PET-OMAD-S+D3(BJ) (machine-learned potential) gives yellow-phase rubidium lead iodide an average volume per atom of 38.5 A^3/atom.